Computed values

compound, system, functional, remark, average polar displacement of Mg along a [Å], average b-axis polar displacement of magnesium atoms [Å], mean polar displacement Δ_Mg along c [Å], ionic contribution to the polarization based on formal charges [μC/cm2]
rock-salt-structured MgO with Mg-site Be substitution (1 in 16 f.u.), "(001) film at -2% biaxial strain, space group Cm, pseudocubic axes a ≤ b", PBEsol, not checked against measurements; includes local shifts around the defects, 0.012, 0.012, 0.021, 9.7
rock-salt MgO with 2 Be for Mg in 16 formula units, "one quasi-random cell, (001) film at +1% biaxial strain, space group P1, pseudocubic axes a ≤ b", PBEsol, not checked against measurements; includes local shifts around the defects, 0.030, 0.015, 0.024, 19.6